Calculated properties

When hexagonal AlN in P6<sub>3</sub>mc (wurtzite, [2-1-10] tension at a fixed hydrostatic pressure of 4 GPa, other stress components relaxed, stress and strain relative to the hydrostatic state) is calculated with r²SCAN, the transverse strain ε<sub>⊥</sub> orthogonal to [0001] and the load under an applied tensile strain of 1% is -0.3 %, the transverse strain ε<sub>⊥</sub> orthogonal to [0001] and the load under an applied tensile strain of 2.5% is -0.8 %, the transverse strain ε<sub>⊥</sub> orthogonal to [0001] and the load under an applied tensile strain of 5% is -1.6 %, the transverse strain ε<sub>⊥</sub> orthogonal to [0001] and the load under an applied tensile strain of 7.5% is -2.5 %, the transverse strain ε<sub>⊥</sub> orthogonal to [0001] and the load under an applied tensile strain of 10% is -3.5 % and the transverse strain ε<sub>⊥</sub> orthogonal to [0001] and the load under an applied tensile strain of 12.5% is -4.5 %.